Simulation summary

Hg1 K2 Sb2 Sn1 [P3m1, #156] / HSE / calculated bandgap: 0.09 eV
Sr6Ag2Al [Fmmm] / r²SCAN / reflectance at a wavelength of 450 nm: 38 % / reflectance at a wavelength of 550 nm: 69 % / reflectance at a wavelength of 633 nm: 70 % / reflectance at a wavelength of 650 nm: 70 %
Cs1 Er1 O12 P4 [P2$_1$/c, #14] / r²SCAN / elastic modulus c$_{44}$: 58.8 GPa / elastic modulus c$_{55}$: 37.9 GPa / elastic modulus c$_{66}$: 44.8 GPa / elastic modulus c$_{15}$: -9.5 GPa / elastic modulus c$_{25}$: -15.8 GPa / elastic modulus c$_{35}$: -7.2 GPa
Pd9 V1 Zn2 [P4/mmm, #123] / r²SCAN / NN Pd–Pd separation: 2.71 Å / minimum V–Pd interatomic distance: 2.71 Å / minimum Pd–Zn interatomic distance: 2.72 Å